Formula & Symmetry & Functional & Result \\
\hline
CdHg3S3Te & #160 & DFT-LDA & formation energy -0.3 eV/atom \\
Cd6ZnS3Te4 & #160 & r²SCAN & mean atomic volume 30 A^3/atom \\
PtPdSn4 & #123 & r²SCAN & density of states N(E) averaged over approximately E_F ± 0.2 eV 0.326 states/eV per atom \\
MgZr4N5 & #87 & r²SCAN & a 7.197 angstrom; c 4.539 angstrom; ρ_calc 6.488 g/cm3; mean nearest-neighbour distance 2.254 angstrom \\